Simulation summary

* TiCu3 [P63/mmc], substitutional Mn on the Cu site, 1 in 18: DFT-r2SCAN substitution energy 0.08 eV
* Cs2HfF4Cl2 [C2/m], substitutional Te on the Cl site, 1 in 8: DFT-PBEsol theoretical widest gap near the Fermi level 3.410 eV, theoretical gap between filled and empty levels 0.251 eV
* ordered In0.2Ga0.8P0.8As0.2(010) surface [Cm], 3.9 Å film: HISS+SOC electron affinity 3.46 eV
* Sc3SiC [Pm-3m], neutral Si-on-C antisite, 35-atom cell, from the pure elements: PET-OMAD-S (machine-learned potential) formation energy 3.94 eV
* SrAl2Te4 [Cccm], substitutional Sb on the Te site (site 2 of 2), 1 in 24: DFT-HSE06 lattice constant a 6.752 Å, lattice constant b 11.82 Å, lattice constant c 11.82 Å, mean distance from the doped site to its 2 nearest neighbours 2.660 Å, change in volume per atom -0.005 %
* Ta4W3Ir [Pmmm], substitutional Hf on the Ta site (next to 8 W), 12.5% Hf: DFT-r2SCAN lattice constant a 3.246 Å, lattice constant b 4.561 Å, lattice constant c 9.051 Å, mean distance from the doped site to its 8 nearest neighbours 2.822 Å, change in volume per atom 0.847 %
* PrCd2, (10-10) film, about 9 Å thick, with In for the outermost Cd: DFT-PBEsol density of states within about 0.2 eV of the Fermi level 2.932 states/eV per atom, spin polarisation near the Fermi level 68.61 %, largest spin moment on one atom 2.230 μB
* barite (barium sulfate), (001) face, 10.7 Å film: DFT-PBEsol ionization potential 6.71 eV
* PdNi2Se2 [C2/m], substitutional Mg on the Ni site, 1 in 16: DFT-PBEsol substitution energy -0.85 eV
* Sc3As2S(010) surface [Immm], 5.3 Å film: MS-PBEl (remark: doubtful) work function 3.30 eV
* MgZr2 [C2/m], Hf substituting for Zr, 1 in 24: DFT-PBEsol density of states within about 0.4 eV of the Fermi level 0.907 states/eV per atom
* Ga6S6TeSe2 [C2/m]: r2SCAN+D3(BJ) density of states within about 0.4 eV of the Fermi level 0.191 states/eV per atom
* Sr2Au4InSi3 [P-4m2]: PET-OMat-S (machine-learned potential) formation energy -0.49 eV/atom
* La8PdSn2, (001) film, about 13 Å thick (on the ordered crystal's own axes): PBEsol+SOC work function 3.05 eV
* MgBe2Se3(010) surface [Cc], 17.3 Å film: DFT-HSE06 electron affinity 2.78 eV
* ordered Mg0.4Zn0.2Cd0.4O [Cm]: DFT-PBEsol formation energy -1.75 eV/atom